Simulation summary

Measurements on unstrained BiFeO3 (R3c) find a = 5.582, c = 13.875 Å (ceramic, phase in multiphase sample milled 5 h and sintered at 850 °C, XRD Rietveld refinement) and a density of 8.31 g/cm³ (polycrystal, pycnometer). BiFeO3 [R3c] (+0.5% biaxial strain in the (0001) plane) was studied in PBEsol (remark: not the ground state), where its lattice constant a equals 5.487 Å, its lattice constant c equals 13.31 Å, its density equals 8.981 g/cm³, its mean distance to the nearest neighbour equals 2.035 Å, its shortest distance from Bi to its first shell of neighbours equals 2.374 Å and its longest distance from Bi to its first shell of neighbours equals 2.438 Å.
Within LDA, Hg2STe [R3m] (+1.5% uniaxial strain along [11-20], other dimensions held) is found to have a density of states within about 0.2 eV of the Fermi level of 0.072 states/eV per atom, an energy relative to the unstrained cell of 1.222 meV/atom and a uniaxial stress, positive in tension of 1.134 GPa.